Simulation summary

[r2SCAN meta-GGA] SrAgO₂ in C2/m: mean bond length at the Ag site for 2-fold coordination = 2.071 Å
[MS-PBEl] Pb₂SeTe in P4/nmm: volume per atom = 32 A^3/atom
[HSE06 hybrid DFT] CsCaTlF₄ in I4mm: computed minimum direct band gap = 5.777 eV, hole effective mass (harmonic mean over directions) = 1.675 mₑ
[DFT (PBEsol)] Cd2Hg2Se3Te in R3m: Voigt–Reuss–Hill shear modulus = 14.22 GPa, E_VRH = 38.84 GPa, C11 = 71.95 GPa, C12 = 38.83 GPa, C13 = 34.13 GPa, C33 = 76.99 GPa
[optB88-vdW] InSbSeTe₂ in C2/m (remark: doubtful: it includes the strain energy of another functional's geometry): formation energy = -0.3 eV per atom
[DFT (PBEsol)] BeZn₃S₄ in P4̄3m, +0.8% uniaxial strain along [001]: lowest q = 0 optical phonon frequency ν_opt (minus sign if imaginary) = 95.59 cm⁻¹, average high-frequency dielectric constant = 5.887, orientationally averaged refractive index in the long-wavelength limit = 2.426, n_e − n_o = 0.009
[DFT (PBEsol)] Al₂Ru in Pmmm: intrinsic resistivity at 300 K = 9 μΩ cm
[r2SCAN meta-GGA] Hf₃Rh in Fm3̄m: ρ = 13.99 g/cm3, average nearest-neighbor distance = 2.909 Å, unit-cell edge length a = 6.717 Å, ⟨d_NN⟩ (Hf site, 8-fold coordination) = 2.909 Å
[EAM (force field)] Pt₇Au in Fm3̄m (remark: without LO-TO splitting): maximum zone-center phonon frequency (no LO-TO splitting) = 159 cm⁻¹
[DFT (PBEsol)] MgZr₃Au₂NiAl₂ in Amm2: volume per atom = 18 A^3/atom
[PET-OMAD-S (machine-learned potential)] chalcopyrite CuAlS₂, -1.5% biaxial strain in the (110) plane: lowest q = 0 optical phonon frequency ν_opt (minus sign if imaginary) = 74.71 cm⁻¹
[HSE06 hybrid DFT] ScAl5N6 in P-4m2, -0.8% biaxial strain in the (110) plane: computed E_gap = 3.8 eV
[DFT (PBEsol)] Cu5Ga in Cmmm, +1% biaxial strain in the (001) plane: N(E) within ~0.2 eV of E_F = 0.325 states/eV per atom, E_strained − E_unstrained = 1.354 meV per atom, mean in-plane stress σ_∥ (positive = tensile) = 1.536 GPa
[HISS] L12 NbRh₃, -3% biaxial strain in the (111) plane, other dimensions held: lowest q = 0 optical phonon frequency ν_opt (minus sign if imaginary) = 168.3 cm⁻¹
[BEEF-vdW] RhIn₂ in Fm3̄m: elastic Debye temperature θ_D = 211.3 K
[DFT (PBEsol)] Sn₂GeSi₅ in P3m1: volume per atom = 24 A^3/atom